First-principles data

gas-phase dissociative ionization e⁻ + Te(SiMe3) → Te + SiMe3⁺ + 2 e⁻ | r²SCAN-D4//ωB97X-D3(BJ) (remark: not checked against measurements) | thermodynamic energy threshold E_thr at 0 K 9.14 eV
reaction Cu(dmap)2* → Cu(CH3N(CH3)CH2CH(CH2)O)(dmap)* + H* on Al-terminated θ-CuAl2(001), dmap: 1-dimethylamino-2-propoxide | harmonic transition-state theory on rev-vdW-DF2 (remark: this method missed its lab check on barriers) | decadic logarithm of the forward rate coefficient in s⁻¹ at 200 °C -2.3 | decadic logarithm of the forward rate coefficient in s⁻¹ at 300 °C 0.3 | decadic logarithm of the forward rate coefficient in s⁻¹ at 400 °C 2.1 | log10 of the fraction of gas-phase collisions with the surface that lead to reaction at 300 °C 0.0
(CH₃)₃CNH* → (CH₃)₃CN* + H* on the Mo/Si-terminated (110) surface of tetragonal MoSi₂ | optB88-vdW//rev-vdW-DF2 (remark: the same calculation in rev-vdW-DF2 missed its lab check) | activation energy from the adsorbed reactant 0.71 eV
solid-to-gas transition of Rh₄F₂₀, molecular crystal, space group P21/c, 2 formula units per primitive cell | rev-vdW-DF2 (remark: this method missed its lab check on differences between like compounds; a free molecule has an imaginary mode; a free molecule's electronic state is unsure) | Δ_subE_ZPE -3.0 kJ/mol
LaMg2Ni [Cmcm], r2SCAN structure, axes a < c < b | PBEsol | product of bulk resistivity and electron mean free path for current along a, with constant mean free path 12.8 ×10⁻¹⁶ Ω m² | ρ₀λ product along b (constant mean free path approximation) 33.3 ×10⁻¹⁶ Ω m² | ρλ along the c axis at constant λ 19.9 ×10⁻¹⁶ Ω m² | ρλ (constant λ, from direction-averaged σ) 18.9 ×10⁻¹⁶ Ω m²
the reaction SiH2OH* → SiH2* + OH* on Ru(10-15) | harmonic transition-state theory on rev-vdW-DF2 (remark: this method missed its lab check on barriers; the barrier may be far too high, as the path may not begin at the reactant's lowest pose) | base-10 logarithm of the per-site reverse rate constant in s⁻¹ at 300 °C and unit coverages 3.0
the gas-phase oxidative addition Mo(CH2CHCH2)Cp(CO) + NH3 → MoH(CH2CHCH2)(NH2)Cp(CO) | ωB97X-D3(BJ) | activation entropy at 298 K and 1 bar relative to the separated reactants on the singlet surface -162.3 J/(mol K) | ZPVE term in the enthalpy barrier for the singlet channel with respect to infinitely separated reactants -0.7 kJ/mol
bare Ru(0001) versus methylated amorphous SiO2 (a model of SiOCH), with 2.8 Si-CH3 and 1.4 OH per nm², initial uptake of tricarbonyl(trimethylenemethane)ruthenium after the inhibitor benzenethiol (100 Pa; a layer with a one-molecule gap in each cell wherever it stays), precursor at 10 Pa | transition-state theory on optB88-vdW//r²SCAN+rVV10 (no better than guessing on published processes) (remark: r2SCAN+rVV10 missed its lab check on sticking probabilities; first steps on ideal surfaces, not a film's selectivity; one patch of a glass that a learned potential made; the limits are for a further step that takes 1 s or no time; the slab may have a lower form; this approach missed its lab check on selectivity; uptake on Ru(0001) may be too high; uptake on SiOCH may be too low) | lower limit of the common logarithm of the Ru(0001)-to-SiOCH uptake-rate ratio at 250 °C 7.5 | lower limit of the common logarithm of the Ru(0001)-to-SiOCH uptake-rate ratio at 350 °C 7.0 | upper limit of the log10 uptake-rate ratio Ru(0001)/SiOCH at 250 °C 9.1 | upper limit of the log10 uptake-rate ratio Ru(0001)/SiOCH at 350 °C 10.5
aqueous conversion of [Zn(C2H7NO)(H2O)4]²⁺ (octahedral, singlet, ligand bound by 1 alcohol OH and 1 amine N, protonated at coordinated alcohol O) to [Zn(C2H7NO)(H2O)3]²⁺ (trigonal bipyramidal, singlet, ligand bound by 1 alcohol OH and 1 amine N, protonated at coordinated alcohol O), balanced by liquid water; ligand, in any protonation state: ethanolamine | r²SCAN-D4/SMD//B3LYP-D4 with no outer waters (remark: not checked against measurements) | standard free energy change ΔG° at 25 °C 12.2 kJ/mol
an isolated pair of neutral Zn and Cd atoms, lowest electronic state found, spin-unrestricted | scalar-relativistic CCSD(T) (remark: unlike r2SCAN's) | number of spin-up minus spin-down electrons with the atoms 1.4 Å apart 0.00
α-quartz SiO2 [P3221], Al on Si's site next to interstitial Cu, charge -1, spin 1/2, about C2 symmetry, nucleus: O with 1 Si at 1.60 Å, 1 Al at 1.75 Å and 1 Cu at 2.07 Å, 2.07 Å from the atom with the most spin, mean of 2 alike | r²SCAN on HSE06 geometries (remark: this charge is never the stable one; in a test radical the isotropic part was over 25% off the all-electron value) | isotropic part of the ¹⁷O hyperfine tensor -20.8 MHz | electron–nuclear dipolar coupling constant T for ¹⁷O (A∥ = A_iso + 2T) -2.39 MHz
Sn segregated to the Σ3(110) twist grain boundary of bcc Mo, one solute atom per 0.84 nm² | r2SCAN (remark: not checked against measurements) | free surface segregation energy E_seg (bulk Mo substitutional reference, most stable site on either fracture surface, exothermic negative) -2.37 eV
amorphous In-Ga oxide (In:Ga = 3:1), In atom (with a share of the trapped electrons; neighbours O at 2.11, 2.12, 2.17 and 2.19 Å; nearest metal Ga at 2.91 Å; 2.16 Å from the defect) at an O vacancy (charge 0; the missing O was bonded to 2 In and 1 Ga; nearest metals Ga at 1.6 Å, In at 2.2 Å, In at 2.6 Å, Ga at 3.0 Å and In at 3.6 Å) | r2SCAN (remark: such values missed their lab check, which had only other elements; a learned potential made the glass) | ¹¹⁵In quadrupolar coupling constant C_Q -154 MHz | EFG asymmetry parameter η 0.70
non-crystalline In₂O₃, O atom (bonded to 3 In at 2.04 to 2.06 Å), defect-free, quenched sample 2 | LAK on r²SCAN geometries (remark: such values missed their lab check; a learned potential made the glass) | ¹⁷O C_Q 4.86 MHz
β-Ga₂O₃ [C2/m], Ag(Ga) defect, on the Ga site with 6 O neighbours at a mean 2.00 Å, net spin 1 μB at charge -1 and 0 μB at charge -2 | HSE06 (remark: the host also self-traps holes; from an extrapolated curve; such barriers missed their lab check, and real ones can be far lower) | classical thermal barrier for hole capture from the 1D configuration-coordinate model, starting charge state -2 1.28 eV
vdW heterojunction of 1L ZrSe₂ on 1L GaSe with antiparallel AbbA-CbA stacking order, sites lettered from the bottom, anions in capitals, strained to a common lattice | LDA (remark: not checked against measurements) | stacking energy relative to AbbA BaC -31.59 meV per unit cell | van der Waals gap (distance between facing atomic planes) 2.878 angstrom | electrostatic potential difference (vacuum above minus vacuum below) -137.8 mV | wavenumber of the rigid-layer shear mode 18.9 cm^-1 | layer-breathing mode (LBM) frequency for rigid layers 32.0 cm^-1